DFT results

| crystal | space group | theory | result |
|---|---|---|---|
| ordered HgSe$_{0.5}$Te$_{0.5}$ | R3m | PET-OMat-S (machine-learned potential) | volume 33.9 Å³ per atom |
| GaAlNSb | Pm | PBE | density 5.138 g/cm³; mean distance to the nearest neighbour 2.142 Å; lattice constant a 6.135 Å; lattice constant b 3.641 Å; lattice constant c 6.727 Å; β of the conventional cell 90.49 ° |